Simulation summary

We ran r2SCAN+rVV10 on rescaled rev-vdW-DF2 geometries on Zr in place of one Al atom 2.5 Å below the Al/Sc-terminated Al3Sc(111) surface (remark: the same calculation in rev-vdW-DF2 missed its lab check on pure metals) and found that its Zr_Al defect formation energy with chemical potentials from solid Zr and solid Al is 1.00 eV and its ΔE_seg (this site minus the equivalent site at 4.9 Å depth) is -0.20 eV. When Li2CuSn2 (I41/amd) (r2SCAN structure) is calculated with r2SCAN + Boltzmann transport with a constant mean free path (remark: not checked against measurements), the orbital MR (B ⊥ I, Bλ = 100 T nm, three-axis average) is 2.5 %, the orbital MR (B ⊥ I, Bλ = 1000 T nm, three-axis average) is 50 %, the orbital Δρ∥/ρ0 averaged over three axes at Bℓ = 100 T·nm is 1.0 % and the orbital Δρ∥/ρ0 averaged over three axes at Bℓ = 1000 T·nm is 19 %. When the reaction RuCl2(CO)3(g) + e⁻ → RuCl(CO)3(g) + Cl⁻(g) is calculated with r2SCAN-D4//ωB97X-D3(BJ) (remark: not checked against measurements), the thermochemical threshold Eth(0 K) is -0.40 eV. When the gas-phase reaction Al(N(CH3)2)F2 → AlF2 + N(CH3)2 is calculated with RPBE//PBE0-D3(BJ) (remark: not checked against measurements), the reaction enthalpy at 298 K is 326.6 kJ mol⁻¹. We ran r2SCAN+rVV10 on the reaction ZrH2* + 2 F* → Zr vacancy + ZrH2F2(g) at a top Zr atom (originally bonded to 6 F) on β-ZrF4(100) (1.54 nm² cell) (remark: not checked against measurements) and found that its E_des(etch product) is 3.52 eV. When V(Zn)-Hf(In) in InGaZnO4 (IGZO) (P2/m) (Ga and Zn ordered in rows, charge 0, spin 1/2, on the In site with 6 O at a mean 2.19 Å, about C1 symmetry, nucleus: Ga with 4 O at 1.84 to 1.88 Å, 2.42 Å from the atom with the most spin) is calculated with HSE06 (remark: this charge is never the stable one; the isotropic part lacks core polarization), the isotropic hyperfine parameter a(⁶⁹Ga) is -55.4 MHz and the b(⁶⁹Ga) (axial hf term, A∥ = a + 2b) is 1.03 MHz. When the band of the antisymmetric Hf-O stretch of OH bonded to two Hf (mixed with the skeletal bend at Hf bonded to N and six O; 4 modes per cell) on aminated monoclinic HfO2(001), with 3.8 bridging NH2 and 3.8 bridging OH per nm² (slab model with a cell area of 1.1 nm²) is calculated with PBEsol (remark: not checked against measurements; less sure, as it couples to atoms that were held; rough, from few k-points), the infrared intensity per cell, sum of the two in-plane polarizations is 1600 km/mol. When one F atom filling a single Ir vacancy 3.5 Å beneath the Si-terminated (011) facet of IrSi (F relaxes to an off-site position, axes chosen so that b < a < c) is calculated with BEEF-vdW on rescaled rev-vdW-DF2 geometries (remark: the same calculation in rev-vdW-DF2 missed its lab check on pure metals), the E_f(F_Ir) vs. HF(g) − 0.5 H2(g) and solid Ir is 2.64 eV. When the recoil ejection of F from the surface of Si(100)-(2×1), with one H on each dimer atom, then modified (H replaced by F: 0.8 per nm²) (kick along the outward normal to the F atom, which has 1 F-Si bond to the surface and is outermost, 1.18 nm² cell at 0 K) is calculated with PBEsol on r2SCAN geometries (remark: the same calculation in r2SCAN missed its lab check on differences between elements' cohesive energies), the rigid dissociation energy for loss of neutral F (no atoms relaxed) is 6.19 eV. When an extra In atom in amorphous SiO2 with one OH group to six Si (mean over cells' lowest sites) is calculated with HSE06 on r2SCAN geometries (remark: not checked against measurements; the glass is a bond-switching model), the transition level ε(3+/+) measured from the VBM is 1.11 eV and the transition level ε(+/0) measured from the VBM is 6.13 eV. We ran r²SCAN on N on O's site in a stack of orthorhombic Hf0.5Zr0.5O2 between W(001) electrodes with 6.0 more O per nm² (9.1 Å from the electrode's outer plane at interface 2, in the orthorhombic Hf0.5Zr0.5O2, at a site bonded to 2 Hf + 1 Zr, 7.5×10¹³ per cm²) (remark: one site in one model; not checked against measurements) and found that its formation energy at the metal gate Fermi level, chemical potentials from N2 and O2 molecules is 3.79 eV. We ran ωB97M-V//r2SCAN+rVV10 on the reaction Ga(CH3)3(g) → Ga(CH3)2* + CH3* (dissociative adsorption; Ga(CH3)2 goes to the As atom and CH3 to the Ga atom) at a threefold atom at the trench's edge and the dimer atom that it bears (bare Ga and bare As) on clean β2(2×4) reconstruction of GaAs(001) (2.55 nm² simulation cell) (remark: not checked against measurements) and found that its pre-reaction adsorption energy, negative when bound is -0.66 eV and its E(product) − E(separated reactants) is -1.56 eV. We ran rev-vdW-DF2 on CH2NC adsorbed on Rh(111) and found that its minimum bond length from adsorbed-species carbon to surface rhodium is 2.00 angstrom, its maximum C-N bond length within the adsorbate is 1.33 angstrom and its maximum C-H bond length within the adsorbate is 1.10 angstrom. When the gas-phase reaction SnMe3(OiPr) → SnHMe3 + Me2CO is calculated with CCSD(T)//PBE0-D3(BJ) (remark: not checked against measurements), the single-step barrier height in enthalpy at 298 K is 199.6 kJ mol⁻¹. We ran harmonic transition-state theory on optB88-vdW//rev-vdW-DF2 on O transfer from adsorbed cyclo[CH(O)CH2CH2CHCHCH] to the Ru(10-11) surface to form adsorbed chd (chd: 1,3-cyclohexadiene) (remark: the same calculation in rev-vdW-DF2 missed its lab check on barriers) and found that its log10 of the forward rate coefficient in s⁻¹ at 200 °C is 9.4, its log10 of the forward rate coefficient in s⁻¹ at 300 °C is 10.2, its log10 of the forward rate coefficient in s⁻¹ at 400 °C is 10.8 and its 300 °C reverse rate constant per site at unit coverages, log10(k/s⁻¹) is 1.8. We ran LAK + Landauer transport on the Σ25 (430)[001] symmetric tilt grain boundary in bcc W (remark: the same calculation in r2SCAN missed its lab check) and found that its RA product is 1.35 fΩ m², its mean electron reflection probability is 49.1 % and its Landauer conductance divided by cross-sectional area is 0.3638 ×10¹⁵ S/m². When Ru2B3 (P63/mmc) (r2SCAN structure) is calculated with HSE06 + Boltzmann transport with a constant relaxation time (remark: the same calculation in r2SCAN missed its lab check on Hall coefficients for a constant mean free path; a component's sign depends on the scattering that is assumed), the initial slope dρ_H/dB of the ordinary Hall resistivity for B ∥ a at 295 K (negative if electron-like) is 3.40 ×10⁻¹⁰ m³/C, the initial slope dρ_H/dB of the ordinary Hall resistivity at 295 K for B ∥ c (negative if electron-like) is 0.702 ×10⁻¹⁰ m³/C and the direction-averaged initial slope dρ_H/dB of the ordinary Hall resistivity at 295 K (negative if electron-like) is 2.50 ×10⁻¹⁰ m³/C. We ran transition-state theory on HSE06-D3(BJ)//r2SCAN+rVV10 on the reaction aniline → NHPh* + H* (by N-H scission, opening one of the surface's Si-N bonds) on β-Si3N4(0001) surface terminated with 6.0 Si-H and 6.0 NH groups per nm² (surface cell area 1.50 nm², p = 10 Pa) (remark: r2SCAN+rVV10 missed its lab check on sticking probabilities; the product can fall back, so it assumes a further step that takes 1 s; with estimated vibrations) and found that its lg(r_net / s⁻¹) per site, competing pathways excluded, T = 150 °C is -25.4, its lg(r_net / s⁻¹) per site, competing pathways excluded, T = 250 °C is -23.2, its lg(r_net / s⁻¹) per site, competing pathways excluded, T = 350 °C is -21.7 and its lg(r_net / s⁻¹) per site, competing pathways excluded, T = 450 °C is -20.5. We ran binary-encounter-Bethe (BEB) theory on Hartree-Fock orbitals with an ωB97M-V threshold on gaseous SnF4(SMe2) (name: (dimethyl sulfide)tetrafluorotin) (remark: not checked against measurements) and found that its Maxwellian electron-impact ionization rate coefficient at Te = 2 eV is 9.8e-17 m³/s, its Maxwellian electron-impact ionization rate coefficient at Te = 3 eV is 1.1e-15 m³/s, its Maxwellian electron-impact ionization rate coefficient at Te = 5 eV is 9.9e-15 m³/s and its Maxwellian electron-impact ionization rate coefficient at Te = 10 eV is 6.9e-14 m³/s. When an O atom (bonded to 1 In, 1 Ga and 2 Zn; 3.62 Å from the defect) at interstitial H (charge +1; as a hydroxyl; nearest metals Zn at 2.3 Å, Zn at 2.5 Å, Ga at 2.5 Å, In at 2.9 Å and Ga at 3.0 Å) in amorphous mixed oxide of indium, gallium and zinc in the atomic proportions 1:1:2 is calculated with HSE06 on r2SCAN geometries (remark: such values missed their lab check; a learned potential made the glass; the sign means little, as η is near 1), the NQCC C_Q for ¹⁷O is -2.57 MHz. When the gas-phase electron–TiCl4(CO) collision process yielding the TiCl3(CO)⁺ fragment ion, a neutral Cl atom and 2 free electrons is calculated with B2GP-PLYP-D3(BJ)//ωB97X-D3(BJ) (remark: not checked against measurements), the thermochemical threshold Eth(0 K) is 11.35 eV. We ran scalar-relativistic PBE0 on an isolated pair of neutral F and Mg atoms (lowest electronic state found, head-on collision, by centre-of-mass energy) (remark: not checked against measurements) and found that its classical turning point at 1000 eV is 0.315 angstrom and its classical turning point at 3000 eV is 0.1838 angstrom. We ran LDA on polar orthorhombic HfO2 containing Si on 6.25% of the cation sites in a planar arrangement, adjacent cation planes normal to the b axis being filled in turn (0 GPa, relaxed Hf30Si2O64 supercell, single domain, 1-axis on the long axis, 3-axis on the polarization vector as defined from cubic fluorite) (remark: not checked against measurements; uncertain, as one strain is very soft; linear only in small strains) and found that its d33 is -3.6 pm/V, its d31 is -3.8 pm/V, its d32 is -1.1 pm/V, its d15 is -5.5 pm/V and its d24 is 8.9 pm/V. When the gas-phase dissociative electron attachment e⁻ + Ta(NEt)Cl3 → Ta(NEt)Cl2⁻ + Cl is calculated with r2SCAN-D4//ωB97X-D3(BJ) (remark: not checked against measurements), the thermochemical threshold Eth(0 K) is 3.70 eV. When an O atom (bonded to 2 In and 1 Ga; 3.09 Å from the defect) at an O vacancy (charge +2; the missing O was bonded to 2 In and 2 Ga; nearest metals In at 2.2 Å, In at 2.5 Å, Ga at 2.5 Å, Ga at 2.6 Å and In at 3.0 Å) in amorphous mixed oxide of indium, gallium and zinc in the atomic proportions 2:1:1 is calculated with r²SCAN (remark: such values missed their lab check; a learned potential made the glass; includes a lasting rearrangement of the glass), the NQCC C_Q for ¹⁷O is 5.62 MHz and the asymmetry parameter of the nuclear quadrupole interaction is 0.09. We ran scalar-relativistic r2SCAN on an isolated neutral Ne–Fe atom pair (lowest electronic state found, relative to the separated-atom limit) (remark: not checked against measurements) and found that its interaction potential at an internuclear distance of 2.8 Å is 0.044 eV. We ran LAK with a full core hole on r2SCAN geometries on an O atom (neighbours Ga at 1.90 Å (which has 5 O), In at 2.04 Å (5 O), In at 2.20 Å (6 O)) in amorphous In-Ga-Zn oxide (In:Ga:Zn = 3:1:2) (defect-free, quenched sample 2, 1 eV broadening, energy scale calibrated to ZnO's measured peak) (remark: not checked against measurements; a learned potential made the glass) and found that its O K-edge XAS peak cross-section (1st of 3 peaks) is 0.79 Mb, its maximum cross-section σ_max of O K-edge absorption peak 2 of 3 is 1.05 Mb and its maximum cross-section of the 3rd of 3 peaks in the O K-edge absorption spectrum is 0.45 Mb. When the (111) interface with fcc Rh below and fcc Ir above (the lowest in energy of 3 small samples, listed from the bottom up, strained by up to 0.6%, close-packed rows parallel, with about 25% of the atoms exchanged at random between the two interfacial planes) is calculated with PBEsol+SOC + Landauer transport (remark: the same calculation in r2SCAN missed its lab check on sharp joins of pure metals; the mixing is imposed, and needn't be stable), the RA product is 0.0830 fΩ m², the mean electron reflection probability for incidence from the lower Rh is 20.2 %, the R̄ (incident from top Ir) is 7.87 % and the Landauer conductance divided by cross-sectional area is 1.692 ×10¹⁵ S/m². When H(i)-H(i) in monoclinic zirconium dioxide (P21/c) (charge +1, spin 1/2, about C1 symmetry, nucleus: Zr with 7 O at 2.05 to 2.29 Å, 3.32 Å from the atom with the most spin) is calculated with DD-PBE0 on HSE06 geometries (remark: hardly checked against measurements for such a metal; this charge is never the stable one; the orbital term is left out, and may be large; the isotropic part lacks core polarization), the ⁹¹Zr dipolar hyperfine term T (A∥ = a_iso + 2T) is -1.45 MHz. When monoclinic (P21/c) Hf0.5Zr0.5O2 with Si on 6.25% of the cation sites and uncompensated vacancies on 1.56% of the O sites (stress-free, one quasi-random Hf15Zr15Si2O63 cell) is calculated with r2SCAN+rVV10 (remark: not checked against measurements), the Hill bulk modulus, BH is 203 GPa and the shear modulus G (VRH) is 90 GPa. We ran r²SCAN on an O atom (bonded to 4 In; 2.64 Å from the defect) at interstitial H (charge -1; as a hydroxyl; nearest metals In at 2.5 Å, In at 2.5 Å, In at 2.6 Å, In at 2.8 Å and In at 2.8 Å) in amorphous form of In2O3 (remark: not checked against measurements; a learned potential made the glass; it may ionize in a larger cell; metals trap two of the electrons, and in HSE06 such forms are almost never as stable as charge +1; includes a lasting rearrangement of the glass; without the cell's charged background, about 0.2 eV higher per unit of positive charge; with the core hole its sign may differ) and found that its initial-state O 1s core-level binding energy shift relative to the O average in the defect-free film is 0.49 eV and its ΔEB(O 1s, initial state) with respect to the same site in the defect-free cell is -0.11 eV. When Pmmn Cu3Al(100) with one adsorbed O atom per cell (92 Å² surface cell, with the a axis shorter than b) is calculated with r2SCAN + Boltzmann transport (remark: this method missed its lab check on pure metals), the surface diffuseness 1 − p (0 = fully specular) is 0.440, the resistivity size-effect coefficient per surface, Δρ × t, thick-film limit, average over current directions is 7.36 μΩ cm nm, the surface-scattering contribution to the resistivity–thickness product per surface, thick-film limit, current along [001] is 6.61 μΩ cm nm, the surface-scattering contribution to the resistivity–thickness product per surface, thick-film limit, current along [010] is 8.12 μΩ cm nm, the cross section for diffuse scattering per defect is 30.8 Å² and the Δ(ρt) relative to the clean surface, per defect per nm² is 5.15 μΩ cm nm.